We ran DFT (r2SCAN) on ZrMn6GaSn5 (P-6m2) and found that its density is 7.484 g/cm³, its mean distance to the nearest neighbour is 2.790 Å, its lattice constant a is 5.549 Å, its lattice constant c is 9.020 Å and its mean distance from the Sn site to its first shell of neighbours is 2.890 Å.